optB88-vdW gives Nb$_6$C$_5$N in P$\bar{3}$1m a density of states N(E) averaged over approximately E$_F$ ± 0.4 eV of 0.438 states/eV per atom.
DFT-PBEsol predicts that Pt substituting for Pd in 1T-PdSe2 in P-3m1 (1 in 9) has a density of states N(E) averaged over approximately E$_F$ ± 0.4 eV of 0.384 states/eV per atom.
DFT-PBEsol gives the neutral Pd vacancy in ZrPd$_2$ in I4/mmm (27-atom supercell) a density of states N(E) averaged over approximately E$_F$ ± 0.4 eV of 0.569 states/eV per atom.
DFT (r2SCAN) gives Bi on the Hf site (site 2 of 4) in Hf$_4$Ti$_3$C$_2$N$_5$ in R3m (8.33% Bi-doped) a density of states N(E) averaged over approximately E$_F$ ± 0.4 eV of 0.280 states/eV per atom.
DFT (LDA) predicts that Cu$_6$AsPS$_4$Se$_4$ in Amm2 has a density of states N(E) averaged over approximately E$_F$ ± 0.4 eV of 0.232 states/eV per atom.
DFT (r2SCAN) predicts that the neutral In vacancy in HfZr$_6$In in P4/mmm (32-atom supercell) has a density of states N(E) averaged over approximately E$_F$ ± 0.4 eV of 1.184 states/eV per atom.
DFT (r2SCAN) gives Pd$_9$GaSn$_2$ in P4/mmm a density of states N(E) averaged over approximately E$_F$ ± 0.4 eV of 0.604 states/eV per atom.
rev-vdW-DF2 predicts that Ti2Pt9Ge in P4/mmm (remark: doubtful: the average over energy may be far from the value at the Fermi level itself, and can even change the other way) has a density of states N(E) averaged over approximately E$_F$ ± 0.4 eV of 0.619 states/eV per atom.
hybrid DFT (HSE06) gives Fe on the Ni site (site 2 of 3) in Hf$_2$PdNi$_3$Al$_2$ in P$\bar{4}$m2 (substitution level 1/12) a density of states N(E) averaged over approximately E$_F$ ± 0.4 eV of 0.424 states/eV per atom.
MS-B86bl gives a neutral P vacancy (next to 3 Al and 1 In) in In3AlN2P2 in P3m1 (32-atom cell) a density of states N(E) averaged over approximately E$_F$ ± 0.4 eV of 0.128 states/eV per atom.
vdW-DF3-opt1 gives neutral O at an interstitial site in Ba$_9$SrCa$_2$ in P4/mmm (24-atom supercell) a density of states N(E) averaged over approximately E$_F$ ± 0.4 eV of 1.427 states/eV per atom.
DFT (r2SCAN) gives Cu$_3$Al$_2$Te$_6$ in R3 a density of states N(E) averaged over approximately E$_F$ ± 0.4 eV of 0.502 states/eV per atom.